SrYGaGeO6 (space group Pc); DD-r2SCANH with spin-orbit coupling; calculated band gap 5.84 eV